Calculated properties

Formula, System, Theory, Remark, Result
gaseous Ru(cymene)(tmm), "10 Pa in 100 Pa of N2, cymene: p-cymene, tmm: trimethylenemethane", unimolecular rate theory on PBE0-D3(BJ), the same calculation in ωB97M-V missed its lab check on main-group rates, log10 of an upper bound on the total one-step unimolecular decomposition rate in s⁻¹ (100 °C) -21.3; log10 of an upper bound on the total one-step unimolecular decomposition rate in s⁻¹ (200 °C) -12.6; log10 of an upper bound on the total one-step unimolecular decomposition rate in s⁻¹ (300 °C) -7.0; log10 of an upper bound on the total one-step unimolecular decomposition rate in s⁻¹ (400 °C) -3.0; temperature at which an upper bound on the total one-step unimolecular decomposition rate reaches 0.01 s⁻¹ 430 °C
gaseous CH2CO, 10 Pa in 100 Pa of N2, unimolecular rate theory on ωB97M-V//PBE0-D3(BJ), "this method missed its lab check on main-group rates; faster routes may be missing; the fastest channel needs a change of spin, so may be far slower", log10 of an upper bound on the total one-step unimolecular decomposition rate in s⁻¹ (100 °C) -33.1; log10 of an upper bound on the total one-step unimolecular decomposition rate in s⁻¹ (200 °C) -23.4; log10 of an upper bound on the total one-step unimolecular decomposition rate in s⁻¹ (300 °C) -17.1; log10 of an upper bound on the total one-step unimolecular decomposition rate in s⁻¹ (400 °C) -12.7
gaseous Ru(CH2CHCH2)2(cod), "10 Pa in 100 Pa of N2, cod: 1,5-cyclooctadiene", unimolecular rate theory on ωB97M-V//PBE0-D3(BJ), "this method missed its lab check on main-group rates; faster routes may be missing; unsure, as CCSD(T) disagrees; a ground state's spin is unsure", log10 of an upper bound on the total one-step unimolecular decomposition rate in s⁻¹ (100 °C) -10.2; log10 of an upper bound on the total one-step unimolecular decomposition rate in s⁻¹ (200 °C) -3.5; log10 of an upper bound on the total one-step unimolecular decomposition rate in s⁻¹ (300 °C) 0.9; log10 of an upper bound on the total one-step unimolecular decomposition rate in s⁻¹ (400 °C) 3.9; temperature at which an upper bound on the total one-step unimolecular decomposition rate reaches 0.01 s⁻¹ 230 °C
gaseous POF3, 10 Pa in 100 Pa of N2, unimolecular rate theory on ωB97M(2)//PBE0-D3(BJ), "the same calculation in ωB97M-V missed its lab check on main-group rates; the fastest channel needs a change of spin, so may be far slower", log10 of an upper bound on the total one-step unimolecular decomposition rate in s⁻¹ (100 °C) -57.9; log10 of an upper bound on the total one-step unimolecular decomposition rate in s⁻¹ (200 °C) -42.4; log10 of an upper bound on the total one-step unimolecular decomposition rate in s⁻¹ (300 °C) -32.4; log10 of an upper bound on the total one-step unimolecular decomposition rate in s⁻¹ (400 °C) -25.4
gaseous CH3C(O)CHCO, 10 Pa in 100 Pa of N2, unimolecular rate theory on ωB97M(2)//PBE0-D3(BJ), "the same calculation in ωB97M-V missed its lab check on main-group rates; faster routes may be missing; the fastest channel needs a change of spin, so may be far slower; a ground state's spin is unsure", log10 of an upper bound on the total one-step unimolecular decomposition rate in s⁻¹ (100 °C) -25.9; log10 of an upper bound on the total one-step unimolecular decomposition rate in s⁻¹ (200 °C) -16.5; log10 of an upper bound on the total one-step unimolecular decomposition rate in s⁻¹ (300 °C) -10.4; log10 of an upper bound on the total one-step unimolecular decomposition rate in s⁻¹ (400 °C) -6.2; temperature at which an upper bound on the total one-step unimolecular decomposition rate reaches 0.01 s⁻¹ 545 °C
gaseous TiF4, 10 Pa in 100 Pa of N2, unimolecular rate theory on r2SCAN-D4//PBE0-D3(BJ), the same calculation in ωB97M-V missed its lab check on main-group rates, log10 of an upper bound on the total one-step unimolecular decomposition rate in s⁻¹ (100 °C) -63.9; log10 of an upper bound on the total one-step unimolecular decomposition rate in s⁻¹ (200 °C) -46.8; log10 of an upper bound on the total one-step unimolecular decomposition rate in s⁻¹ (300 °C) -35.9; log10 of an upper bound on the total one-step unimolecular decomposition rate in s⁻¹ (400 °C) -28.3
gaseous Rh(MeCp)(chd), "10 Pa in 100 Pa of N2, chd: 1,3-cyclohexadiene", unimolecular rate theory on PBE0-D3(BJ), "the same calculation in ωB97M-V missed its lab check on main-group rates; faster routes may be missing; the fastest channel needs a change of spin, so may be far slower", log10 of an upper bound on the total one-step unimolecular decomposition rate in s⁻¹ (100 °C) -25.6; log10 of an upper bound on the total one-step unimolecular decomposition rate in s⁻¹ (200 °C) -15.7; log10 of an upper bound on the total one-step unimolecular decomposition rate in s⁻¹ (300 °C) -9.3; log10 of an upper bound on the total one-step unimolecular decomposition rate in s⁻¹ (400 °C) -4.8; temperature at which an upper bound on the total one-step unimolecular decomposition rate reaches 0.01 s⁻¹ 485 °C
gaseous RhI3, 10 Pa in 100 Pa of N2, unimolecular rate theory on PBE0-D3(BJ), "the same calculation in ωB97M-V missed its lab check on main-group rates; the fastest channel needs a change of spin, so may be far slower; a ground state's spin is unsure", log10 of an upper bound on the total one-step unimolecular decomposition rate in s⁻¹ (100 °C) -9.6; log10 of an upper bound on the total one-step unimolecular decomposition rate in s⁻¹ (200 °C) -5.2; log10 of an upper bound on the total one-step unimolecular decomposition rate in s⁻¹ (300 °C) -2.5; log10 of an upper bound on the total one-step unimolecular decomposition rate in s⁻¹ (400 °C) -0.7; temperature at which an upper bound on the total one-step unimolecular decomposition rate reaches 0.01 s⁻¹ 325 °C
gaseous CH3CHNC(CH3)NC(CH2)CH3, 10 Pa in 100 Pa of N2, unimolecular rate theory on ωB97M(2)//PBE0-D3(BJ), the same calculation in ωB97M-V missed its lab check on main-group rates; faster routes may be missing, log10 of an upper bound on the total one-step unimolecular decomposition rate in s⁻¹ (100 °C) -26.4; log10 of an upper bound on the total one-step unimolecular decomposition rate in s⁻¹ (200 °C) -16.6; log10 of an upper bound on the total one-step unimolecular decomposition rate in s⁻¹ (300 °C) -10.1; log10 of an upper bound on the total one-step unimolecular decomposition rate in s⁻¹ (400 °C) -5.6; temperature at which an upper bound on the total one-step unimolecular decomposition rate reaches 0.01 s⁻¹ 510 °C
gaseous NbBr4, 10 Pa in 100 Pa of N2, unimolecular rate theory on r2SCAN-D4//PBE0-D3(BJ), the same calculation in ωB97M-V missed its lab check on main-group rates, log10 of an upper bound on the total one-step unimolecular decomposition rate in s⁻¹ (100 °C) -32.0; log10 of an upper bound on the total one-step unimolecular decomposition rate in s⁻¹ (200 °C) -21.9; log10 of an upper bound on the total one-step unimolecular decomposition rate in s⁻¹ (300 °C) -15.5; log10 of an upper bound on the total one-step unimolecular decomposition rate in s⁻¹ (400 °C) -11.2
gaseous HfCpCl3, 10 Pa in 100 Pa of N2, unimolecular rate theory on PBE0-D3(BJ), the same calculation in ωB97M-V missed its lab check on main-group rates, log10 of an upper bound on the total one-step unimolecular decomposition rate in s⁻¹ (100 °C) -38.6; log10 of an upper bound on the total one-step unimolecular decomposition rate in s⁻¹ (200 °C) -26.1; log10 of an upper bound on the total one-step unimolecular decomposition rate in s⁻¹ (300 °C) -17.9; log10 of an upper bound on the total one-step unimolecular decomposition rate in s⁻¹ (400 °C) -12.3; temperature at which an upper bound on the total one-step unimolecular decomposition rate reaches 0.01 s⁻¹ 710 °C
gaseous CH3NC(CH3)NCH2, 10 Pa in 100 Pa of N2, unimolecular rate theory on PBE0-D3(BJ), the same calculation in ωB97M-V missed its lab check on main-group rates; faster routes may be missing, log10 of an upper bound on the total one-step unimolecular decomposition rate in s⁻¹ (100 °C) -23.6; log10 of an upper bound on the total one-step unimolecular decomposition rate in s⁻¹ (200 °C) -14.5; log10 of an upper bound on the total one-step unimolecular decomposition rate in s⁻¹ (300 °C) -8.5; log10 of an upper bound on the total one-step unimolecular decomposition rate in s⁻¹ (400 °C) -4.4; temperature at which an upper bound on the total one-step unimolecular decomposition rate reaches 0.01 s⁻¹ 475 °C